Crystal	Symmetry	Functional	Result
ScCo4Pd	F-43m	DFT (r2SCAN)	elastic constant (C11) 243 GPa; elastic constant (C12) 129 GPa; elastic constant (C44) 77.6 GPa
ZrCuGeAs	P4/nmm	DFT (r2SCAN)	elastic constant (C11) 243 GPa; elastic constant (C12) 74.5 GPa; elastic constant (C13) 81.5 GPa; elastic constant (C33) 184 GPa; elastic constant (C44) 74.7 GPa; elastic constant (C66) 98.6 GPa
Zr13Ti2	P-1	DFT (r2SCAN)	elastic constant (C45) 6.7 GPa; elastic constant (C46) 11.2 GPa; elastic constant (C56) 7.8 GPa
Pd6SnTeS	I4mm	DFT (r2SCAN)	elastic constant (C11) 158 GPa; elastic constant (C12) 102 GPa; elastic constant (C13) 95.9 GPa; elastic constant (C33) 150 GPa; elastic constant (C44) 32.3 GPa; elastic constant (C66) 41.0 GPa
Ho2Fe17C3	R-3m	DFT (r2SCAN)	elastic constant (C11) 256 GPa; elastic constant (C12) 95.0 GPa; elastic constant (C13) 97.4 GPa; elastic constant (C33) 309 GPa; elastic constant (C44) 77.8 GPa; elastic constant (C14) -0.6 GPa
CaSc2ZrO6	R3	DFT (r2SCAN)	elastic constant (C15) 7.7 GPa
Co2PdPt2	C2/m	DFT (r2SCAN)	elastic constant (C44) 98.2 GPa; elastic constant (C55) 70.5 GPa; elastic constant (C66) 102 GPa; elastic constant (C15) 33.8 GPa; elastic constant (C25) 3.8 GPa; elastic constant (C35) -31.5 GPa
Pr2(C2O4)(HPO3)2·4H2O	P-1	DFT (r2SCAN)	elastic constant (C11) 104 GPa; elastic constant (C12) 21.3 GPa; elastic constant (C13) 23.6 GPa; elastic constant (C22) 107 GPa; elastic constant (C23) 28.0 GPa; elastic constant (C33) 54.2 GPa
Ba6Te3Se2S	C2/m	r²SCAN+rVV10	elastic constant (C11) 82.5 GPa; elastic constant (C12) 13.4 GPa; elastic constant (C13) 14.8 GPa; elastic constant (C22) 63.2 GPa; elastic constant (C23) 34.1 GPa; elastic constant (C33) 61.6 GPa
Zr3Cu2Al4	C2/m	DFT (r2SCAN)	elastic constant (C46) 8.4 GPa
SrCaMg4	F-43m	DFT (r2SCAN)	elastic constant (C11) 46.2 GPa; elastic constant (C12) 20.5 GPa; elastic constant (C44) 25.0 GPa
Sr4PbTe5	I4/mmm	r²SCAN+rVV10	elastic constant (C11) 68.2 GPa; elastic constant (C12) 36.1 GPa; elastic constant (C13) 10.1 GPa; elastic constant (C33) 93.0 GPa; elastic constant (C44) 14.7 GPa; elastic constant (C66) 42.4 GPa